{"compound": "a-InGaZnO4 cooled at a rate of 270 × 10¹² K/s", "system": "Ga atom (bonded to 4 O; 2.69 Å from the defect) at an O vacancy holding one H (charge -1; as H on metal; the missing O was bonded to 1 In, 1 Ga and 1 Zn; nearest metals Zn at 1.6 Å, In at 2.0 Å, Ga at 2.5 Å, Zn at 3.1 Å and Zn at 3.5 Å)", "method": "HSE06 on r2SCAN geometries", "remark": "such values missed their lab check; a learned potential made the glass; it may ionize in a larger cell; metals trap two of the electrons, and in HSE06 such forms are almost never as stable as charge +1; includes a lasting rearrangement of the glass", "⁷¹Ga NMR quadrupolar coupling parameter C_Q [MHz]": -16.2}
{"compound": "clean Ru(0001)", "system": "N atom (bonded to Ru of the surface) of reacted NF3 (split into N (on Ru) and 3 × F (on Ru)), coverage 0.99 per nm²", "method": "RPBE ΔSCF on r2SCAN+rVV10 geometries", "remark": "not checked against measurements; other products may be lower", "E_B(N 1s) + Φ(adsorbate-free surface) − E_B(N 1s of N bonded to 3 F in gas-phase NF3) [eV]": -12.14}
{"compound": "β-trisilicon tetranitride", "system": "H_i–Ti_Si complex, charge -2, Cs symmetry, local vibrational mode: the 4th highest of 7, mostly of atoms other than the defect's H", "method": "r2SCAN meta-GGA", "harmonic vibrational wavenumber [1/cm]": 1253}
{"compound": "dissociative electron attachment to gas-phase RuF2Cl yielding RuF2⁻ + Cl", "method": "r2SCAN-D4//ωB97X-D3(BJ)", "remark": "not checked against measurements", "thermochemical onset at 0 K [eV]": 0.88}
{"compound": "gas-phase dissociative electron attachment e⁻ + EtOH → CH2OH + CH3⁻", "system": "parent molecule: ethanol", "method": "CCSD(T)//ωB97X-D3(BJ)", "remark": "not checked against measurements", "thermochemical onset at 0 K [eV]": 3.62}
{"compound": "Al(CH3CH(CH3)O)(N(CH3)2) adsorbed on Al-terminated γ-TiAl(110)", "method": "r2SCAN+rVV10//rev-vdW-DF2", "remark": "the same calculation in rev-vdW-DF2 missed its lab check; the slab's lower magnetic state isn't used", "E_form (ref. Al(s), CH4(g), H2O(g), NH3(g), H2(g)) [eV]": 1.13}
{"compound": "tungstia (WO3)", "space_group": "#14", "system": "Cu_i", "method": "G0W0 from r2SCAN + r2SCAN relaxation energies", "remark": "a lower state may be missing; less sure for a partly filled d or f shell; the host's gap is unsure; a doubtful quasiparticle; not converged with the cell's size; not checked against measurements", "(+1/+2) double donor level above the valence band [eV]": 2.83}
{"compound": "wurtzite-type AlN with strontium substituted on 4.17% and tin on 4.17% of the cation sites", "system": "stress-free, one quasi-random Al44Sr2Sn2N48 cell, uniform polarization reversal through the layered hexagonal structure", "method": "DFT (PBEsol)", "remark": "the same calculation in r2SCAN+rVV10 missed its lab check; real films switch at far lower fields", "intrinsic coercive field for forward switching, from the steepest slope of the energy path [MV/cm]": 28.1, "E_c,int from the path's maximum slope, backward direction [MV/cm]": 28.5}
{"compound": "monoclinic HfO2", "space_group": "P21/c", "system": "Ni on Hf's site, in its lowest form at each charge", "method": "HSE06 hybrid DFT", "remark": "the spin is unsure; not checked against measurements", "defect relaxation volume for q = 0 [Å³]": -1.6}
{"compound": "reaction Si3H8* + Cl* → SiH3SiH2SiH2* + HCl* on Ni/Si-terminated NiSi(010) (axes b < a < c)", "method": "harmonic transition-state theory on r2SCAN+rVV10//rev-vdW-DF2", "remark": "the same calculation in rev-vdW-DF2 missed its lab check on barriers; a lower minimum than the products' lies just after the saddle", "log10 of the backward rate constant in site⁻¹ s⁻¹ at 300 °C and unit coverages": 10.1}
{"compound": "titanium disilicide (TiSi2)", "space_group": "#70", "system": "V_TiV_Si, with a the shortest axis and c the longest", "method": "PBEsol + transition-state theory with r2SCAN vibrations", "remark": "the same calculation in r2SCAN missed its lab check on diffusion in compounds; a lower path may exist", "log10(D_defect,b / cm² s⁻¹) at 300 °C": -14.9}
{"compound": "second intermediate in the aqueous cleavage of the Si-O bond of SiF3-OSi(OH)3 (a cluster model of SiO2) by water (helped by H2PO4⁻)", "system": "3 further explicit waters, etchant at 1 mol/L, associative path; at this point: adduct", "method": "ωB97M-V/SMD//B3LYP-D4", "Si-O WBO (bond to leaving group)": 0.67, "intrinsic atomic orbital (IAO) charge on the Si center [e]": 2.00, "leaving-oxygen IAO charge [e]": -1.03}
{"compound": "quartz (silicon(IV) oxide)", "space_group": "#154", "system": "H_i–V_O complex, charge -1, atom: O with 2 Si at 1.59 to 1.77 Å, 2.4 Å from the defect", "method": "r2SCAN meta-GGA", "O Bader charge q (ground state) [e]": -1.61, "O Bader charge variation ΔQ with respect to the perfect lattice [e]": 0.01}
{"compound": "diffusion of the pair of substitutional As and a vacancy on Si sites along the Σ7 (321)[-111] symmetric tilt grain boundary in diamond-cubic Si", "system": "charge 0", "method": "r2SCAN meta-GGA", "remark": "not checked against measurements", "E_m along [-111] [eV]": 2.82, "E_m along [1-45] [eV]": 2.82, "lowest-direction migration energy relative to bulk [eV]": 1.68, "migration barrier in the easiest direction minus the bulk's, plus the segregation energy [eV]": -0.76}
{"compound": "gas-phase reaction BiH2(OEt) → BiH2(OH) + C2H4", "method": "PBE0-D3(BJ)", "remark": "not checked against measurements", "298 K reaction enthalpy [kJ mol⁻¹]": 74.8, "ΔrS(298 K, 1 bar) [J/(mol K)]": 157}
{"compound": "scandium trialuminide (Al3Sc)", "space_group": "#221", "system": "Ni_Sc, rich limits set by the pure elements or spontaneous vacancies, ignoring other compounds", "method": "r2SCAN meta-GGA", "remark": "not checked against measurements", "dissolution energy of Ni from bulk Ni (Al-rich) [eV]": 0.13, "dissolution energy of Ni from bulk Ni (Sc-rich) [eV]": 2.10}
{"compound": "single Cl atom inserted into amorphous Ru50Ta50", "system": "mean over cells, without zero-point energy", "method": "RPBE on rescaled r2SCAN geometries", "remark": "not checked against measurements; a site's energy may be too low, if the glass itself settled; an unconverged hop may be higher; for H in metallic glasses such barriers are mostly above the measured ones; a learned potential made the glass", "activation energy for diffusion Q_d [eV]": 2.04}
{"compound": "H interstitial in amorphous In-Zn-O (In:Zn = 1:3)", "system": "charge -1, with H bonded to Zn at 1.63 Å, Zn at 1.80 Å, Zn at 1.83 Å, and 2.44 Å from the nearest O", "method": "r2SCAN meta-GGA", "remark": "a learned potential made the glass; this method's wavenumbers just missed their lab check", "harmonic ν_max of H [1/cm]": 1483, "Bader charge of H [e]": -0.43}
{"compound": "clean Mo(110)", "system": "reaction MoO2Cl2 → MoO2Cl* + Cl* at a full inhibitor layer of aniline (bound by aniline → C6H6N* + ½ H2; 2.6 per nm²), 1.54 nm² cell", "method": "r2SCAN+rVV10", "remark": "not checked against measurements; the top may be a constrained point on the way into the layer", "transition-state energy relative to the separated reactants [eV]": -0.21}
{"compound": "gas-phase dissociative electron attachment e⁻ + n-C4F9 → C2F5 + C2F4⁻", "system": "parent molecule: nonafluorobutyl radical", "method": "B2GP-PLYP-D3(BJ)//ωB97X-D3(BJ)", "remark": "not checked against measurements", "thermochemical onset at 0 K [eV]": 1.58}
{"compound": "Co(acac)3/SiH2Cl2 thermal ALD process for CoSi on CoSi(100) with mixed Co/Si termination", "system": "doses: 10 Pa for 2 s then 100 Pa for 10 s, with 5 s purges, acac: acetylacetonate", "method": "a mean-field microkinetic model on rev-vdW-DF2 (worse than guessing on published processes)", "remark": "this model missed its lab check; the model has no sink for the precursor's carbon, so any that stays limits growth; some by-products' volatility is assumed; no growth of CoSi, with solid SiO2 favoured; that may be false, as this functional puts deposition too far uphill; not yet steady", "net number of Co atoms deposited per unit area per cycle at 100 °C [atoms/nm²]": 0.00, "net number of Si atoms deposited per unit area per cycle at 100 °C [atoms/nm²]": 0.0061}
{"compound": "acetic acid adsorbed on hydroxylated monoclinic ZrO2(-111), with 4.5 bridging OH per nm²", "system": "coverage 0.75 per nm², intact", "method": "ωB97M-V//r2SCAN+rVV10", "remark": "not checked against measurements; at best metastable, as a reacted form is lower in r2SCAN+rVV10; a bond of the surface opens", "adsorption energy (negative if bound) [eV]": -1.49}
{"compound": "[Pd(H2O)4]2+ in water", "system": "square planar, singlet", "method": "ωB97M-V/SMD//B3LYP-D4 with no outer waters", "min. Pd–O(aqua) Wiberg bond order (WBO)": 0.33, "Pd–H₂O Wiberg bond order (highest value)": 0.34}
{"compound": "reaction CuCl* → Cu* + Cl* on Al-terminated θ-CuAl2(001) precovered with 2.7 Al per nm²", "system": "1.46 nm² cell", "method": "optB88-vdW//rev-vdW-DF2", "remark": "this method puts whole depositions too far uphill; the surface itself rearranges; an adsorbed state may be short-lived", "ΔE_r (each adsorbed species calculated separately) [eV]": -0.34}